DFT results

MACE-MPA-0 (machine-learned potential) gives tetragonal NbIr$_2$Al$_5$ (I4/mmm) a G$_{VRH}$ of 91.75 GPa, a Young's modulus (Voigt–Reuss–Hill average) of 228.9 GPa, an elastic stiffness constant C$_{11}$ of 269.5 GPa, an elastic stiffness constant C$_{12}$ of 106.8 GPa, an elastic stiffness constant C$_{13}$ of 95.58 GPa and an elastic stiffness constant C$_{33}$ of 230.9 GPa. PET-MAD-S 1.6 (machine-learned potential) predicts that rhombohedral Hf$_3$VC$_3$N (R3m) has a G$_{VRH}$ of 172.3 GPa, a Young's modulus (Voigt–Reuss–Hill average) of 413.5 GPa, a Poisson's ratio (Hill) of 0.200, an aggregate compressional wave velocity V$_P$ of 6.290 km s⁻¹, a v$_t$ (polycrystal) of 3.854 km s⁻¹ and a Debye temperature Θ$_D$ from the average sound velocity of 563.0 K. SevenNet-l3i5 (machine-learned potential) gives tetragonal Mn$_2$IrCo$_2$PdGa$_2$ (P-4m2) a G$_{VRH}$ of 22.39 GPa, a Young's modulus (Voigt–Reuss–Hill average) of 64.55 GPa, an elastic stiffness constant C$_{11}$ of 258.1 GPa, an elastic stiffness constant C$_{12}$ of 122.1 GPa, an elastic stiffness constant C$_{13}$ of 176.0 GPa and an elastic stiffness constant C$_{33}$ of 189.7 GPa. SevenNet-l3i5+D3(BJ) (machine-learned potential) predicts that rhombohedral In$_6$GaN$_7$ (R3) has a G$_{VRH}$ of 50.98 GPa, a Young's modulus (Voigt–Reuss–Hill average) of 136.0 GPa, an elastic stiffness constant C$_{11}$ of 223.2 GPa, an elastic stiffness constant C$_{12}$ of 101.3 GPa, an elastic stiffness constant C$_{13}$ of 84.56 GPa and an elastic stiffness constant C$_{33}$ of 241.9 GPa. PET-OMat-S (machine-learned potential) gives monoclinic V$_5$Co$_7$ (C2/m) a G$_{VRH}$ of 73.24 GPa, a Young's modulus (Voigt–Reuss–Hill average) of 196.4 GPa, a Poisson's ratio (Hill) of 0.341, an aggregate compressional wave velocity V$_P$ of 6.137 km s⁻¹, a v$_t$ (polycrystal) of 3.017 km s⁻¹ and a Debye temperature Θ$_D$ from the average sound velocity of 447.2 K. PET-OMat-S (machine-learned potential) predicts that orthorhombic Cs$_2$PdO$_2$ (Immm) has a G$_{VRH}$ of 19.59 GPa, a Young's modulus (Voigt–Reuss–Hill average) of 51.87 GPa, a Poisson's ratio (Hill) of 0.324, an aggregate compressional wave velocity V$_P$ of 3.437 km s⁻¹, a v$_t$ (polycrystal) of 1.754 km s⁻¹ and a Debye temperature Θ$_D$ from the average sound velocity of 211.8 K. PET-MAD-S 1.6 (machine-learned potential) predicts that Mg2Ga2Sn3 (P-1) (remark: doubtful) has a G$_{VRH}$ of 12.31 GPa, a Young's modulus (Voigt–Reuss–Hill average) of 33.92 GPa, a Poisson's ratio (Hill) of 0.378, an aggregate compressional wave velocity V$_P$ of 3.373 km s⁻¹, a v$_t$ (polycrystal) of 1.494 km s⁻¹ and a Debye temperature Θ$_D$ from the average sound velocity of 175.5 K. SevenNet-0 (machine-learned potential) predicts that orthorhombic Co$_4$PtNi (Pmm2) has a G$_{VRH}$ of 68.44 GPa, a Young's modulus (Voigt–Reuss–Hill average) of 187.9 GPa, a Poisson's ratio (Hill) of 0.372, an aggregate compressional wave velocity V$_P$ of 5.395 km s⁻¹, a v$_t$ (polycrystal) of 2.432 km s⁻¹ and a Debye temperature Θ$_D$ from the average sound velocity of 359.6 K. SevenNet-0 (machine-learned potential) predicts that cubic Sc$_3$CdIr$_4$Rh$_4$Al$_4$ (P-43m) has a G$_{VRH}$ of 22.28 GPa, a Young's modulus (Voigt–Reuss–Hill average) of 64.17 GPa, an elastic stiffness constant C$_{11}$ of 209.9 GPa, an elastic stiffness constant C$_{12}$ of 163.6 GPa, an elastic stiffness constant C$_{44}$ of 21.74 GPa and a Poisson's ratio (Hill) of 0.440. PET-OMat-S (machine-learned potential) predicts that tetragonal Mg$_3$BN$_3$ (magnesium boronitride) (P4/mmm) has a G$_{VRH}$ of 53.74 GPa, a Young's modulus (Voigt–Reuss–Hill average) of 138.8 GPa, an elastic stiffness constant C$_{11}$ of 244.7 GPa, an elastic stiffness constant C$_{12}$ of 27.18 GPa, an elastic stiffness constant C$_{13}$ of 56.50 GPa and an elastic stiffness constant C$_{33}$ of 229.3 GPa. SevenNet-0 (machine-learned potential) gives rhombohedral Ca$_3$CdO$_4$ (R-3m) a G$_{VRH}$ of 57.36 GPa, a Young's modulus (Voigt–Reuss–Hill average) of 146.6 GPa, an elastic stiffness constant C$_{11}$ of 195.4 GPa, an elastic stiffness constant C$_{12}$ of 73.00 GPa, an elastic stiffness constant C$_{13}$ of 66.39 GPa and an elastic stiffness constant C$_{33}$ of 188.6 GPa. PET-OMAD-S (machine-learned potential) predicts that cubic SrCu$_4$Sn (F-43m) has a G$_{VRH}$ of 38.68 GPa, a Young's modulus (Voigt–Reuss–Hill average) of 101.0 GPa, an elastic stiffness constant C$_{11}$ of 126.3 GPa, an elastic stiffness constant C$_{12}$ of 66.91 GPa, an elastic stiffness constant C$_{44}$ of 46.15 GPa and a Poisson's ratio (Hill) of 0.306. EAM (force field) predicts that monoclinic Fe$_6$CoNi$_5$ (P2/m) has a G$_{VRH}$ of 50.81 GPa, a Young's modulus (Voigt–Reuss–Hill average) of 135.9 GPa, a Poisson's ratio (Hill) of 0.337, an aggregate compressional wave velocity V$_P$ of 4.970 km s⁻¹, a v$_t$ (polycrystal) of 2.462 km s⁻¹ and a Debye temperature Θ$_D$ from the average sound velocity of 366.1 K. PET-OMat-S (machine-learned potential) gives monoclinic AgSi$_2$As$_3$ (Cc) a G$_{VRH}$ of 26.80 GPa, a Young's modulus (Voigt–Reuss–Hill average) of 70.24 GPa, a Poisson's ratio (Hill) of 0.310, an aggregate compressional wave velocity V$_P$ of 4.570 km s⁻¹, a v$_t$ (polycrystal) of 2.396 km s⁻¹ and a Debye temperature Θ$_D$ from the average sound velocity of 280.4 K. MACE-MPA-0 (machine-learned potential) gives tetragonal ScAgCr$_2$O$_8$ (I-4m2) a G$_{VRH}$ of 15.76 GPa, a Young's modulus (Voigt–Reuss–Hill average) of 44.61 GPa, an elastic stiffness constant C$_{11}$ of 110.5 GPa, an elastic stiffness constant C$_{12}$ of 52.50 GPa, an elastic stiffness constant C$_{13}$ of 78.94 GPa and an elastic stiffness constant C$_{33}$ of 208.1 GPa. SevenNet-l3i5 (machine-learned potential) gives monoclinic Zn$_3$Mg$_3$Se$_2$Te$_4$ (Cm) a G$_{VRH}$ of 16.01 GPa, a Young's modulus (Voigt–Reuss–Hill average) of 42.50 GPa, a Poisson's ratio (Hill) of 0.328, an aggregate compressional wave velocity V$_P$ of 3.783 km s⁻¹, a v$_t$ (polycrystal) of 1.915 km s⁻¹ and a Debye temperature Θ$_D$ from the average sound velocity of 206.3 K.